First-principles data

TaWMoP3 in P3m1, trigonal, H_i^{0}, 24-site supercell
functional: PBEsol
displacement d_max of the most displaced host atom: 0.028 Å